Task: estimate the LAK result for MgTaAu2 (P4/mmm).
Answer: density of states N(E) averaged over approximately EF ± 0.2 eV 0.563 states/eV per atom and mean Fermi velocity ⟨vF⟩ 6.672 10⁵ m/s

Q: What does DFT-PBEsol give for CInMoTa (P-6m2, #187)?
A: The density of states N(E) averaged over approximately EF ± 0.2 eV is 0.501 states/eV per atom, the polycrystalline shear modulus in the Voigt-Reuss-Hill approximation is 98.73 GPa, the Young's modulus (Voigt–Reuss–Hill average) is 251.5 GPa, the elastic constant C11 is 306.0 GPa, the elastic constant C12 is 92.12 GPa and the elastic constant C13 is 143.2 GPa.

Task: estimate the DFT (LDA) result for InSc₂Zr (P4/mmm, #123) (biaxially strained by +2% in the (001) plane).
Answer: density of states N(E) averaged over approximately EF ± 0.2 eV 1.002 states/eV per atom, mean Fermi velocity ⟨vF⟩ 2.924 10⁵ m/s, energy difference ΔE with respect to the unstrained lattice 2.802 meV per atom and direction-averaged in-plane stress σip (positive for tension) 1.261 GPa

Q: What does DFT (r2SCAN) give for Ag₂Al₃Ga₃ (R32, #155)?
A: The density of states N(E) averaged over approximately EF ± 0.2 eV is 0.307 states/eV per atom.